compound & system & method & remark & result \\
\hline
the gas-phase reaction Cu(iPr-amd) → Cu(CH3) + CH3CH(CH3)NC(CH3)NCHCH3 & iPr-amd: N,N'-diisopropylacetamidinate & r2SCAN-D4//PBE0-D3(BJ) & the same calculation in ωB97M-V missed its lab check on main-group barriers; the saddle lies below the separated products & ΔH‡ at 298 K for one step 56.4 kJ/mol \\
an extra Cu atom in amorphous TeO2 & charge 0, mean over cells & r2SCAN & a learned potential made the glass; charge or spin leaves the guest in some cells & Bader net charge q_B of Cu at the top of the migration barrier 0.73 e; M_tot (migration transition state) 1 μB; d_min(Cu–X), X = any atom, migration saddle point 1.88 Å; elastic strain energy of the glass network at the migration transition state 2.25 eV \\